{"compound": "tetragonal K₂CdSnS₄", "space_group": "I4̄", "method": "hybrid DFT (HSE06)", "electron effective mass [m_e]": 0.35}
{"compound": "SrMnRhGe₂", "system": "(100) slab, thickness ~8 Å, Ti replacing the outermost Mn atoms", "method": "DFT (PBEsol)", "mean distance to the nearest neighbour [Å]": 2.589, "height between the outermost atoms [Å]": 6.612, "distance from a replaced site to the nearest atom of the rest of the film [Å]": 2.532}
{"compound": "tetragonal Ti₂NbGe₂", "space_group": "P4/mbm", "method": "DFT (PBEsol)", "density of states within about 0.4 eV of the Fermi level [states/eV per atom]": 0.536}
{"compound": "HfZrPd2Ge4", "space_group": "P4mm", "method": "DFT (r2SCAN)", "volume [Å³/atom]": 17.2}
{"compound": "hexagonal Sc₃Ru₃Ge₂Si (101̄0)", "space_group": "P6̄2m", "system": "12.0 Å slab", "method": "hybrid DFT (HSE06)", "remark": "doubtful: it includes the strain energy of another functional's geometry", "surface energy [J/m2]": 2.16}
{"compound": "TiTa6W5", "space_group": "Immm", "system": "(001) surface, 20.5 Å film", "method": "HISS", "density of states within about 0.2 eV of the Fermi level [states/eV per atom]": 0.657}
{"compound": "cubic Ca₄Rh₃H₁₂", "space_group": "Im3̄m", "method": "DFT (PBEsol)", "density of states within about 0.4 eV of the Fermi level [states/eV per atom]": 0.141}
{"compound": "tetragonal Zr₆MoRh (1 0 0)", "space_group": "I4/mmm", "system": "11.6 Å slab", "method": "DFT (PBEsol)", "density of states within about 0.2 eV of the Fermi level [states/eV per atom]": 1.119}
{"compound": "tetragonal ScHfCo₂", "space_group": "P4/mmm", "method": "MS1", "calculated band gap [eV]": 0.00}
{"compound": "rhombohedral CaScS₂", "space_group": "R3̄m", "system": "Mg_Ca, site fraction 1/7", "method": "DFT (r2SCAN)", "substitution energy [eV]": 1.92}
{"compound": "orthorhombic Fr₂Cs₂CuBr₃", "space_group": "Cmmm", "method": "DFT (PBEsol)", "formation energy [eV/atom]": -1.22}
{"compound": "hexagonal MgYZn", "space_group": "P6̄2m", "method": "DFT (r2SCAN)", "volume [Å³/atom]": 22.6}
{"compound": "WTeO6", "space_group": "R-3", "method": "hybrid DFT (HSE06)", "median energy of the optical transitions [eV]": 6.866}
{"compound": "ScGeTe", "system": "(100) slab, ca. 10 Å thick, in the ordered crystal's own setting", "method": "SCAN+rVV10", "work function [eV]": 4.49}
{"compound": "hexagonal BaMgAu", "space_group": "P6̄m2", "method": "DFT (r2SCAN)", "density of states within about 0.4 eV of the Fermi level [states/eV per atom]": 0.735}
{"compound": "delafossite CuInO2", "space_group": "R-3m", "system": "Mo substituting for Cu, 1 in 7", "method": "DFT (r2SCAN)", "net spin moment of the cell [μB]": 4.927}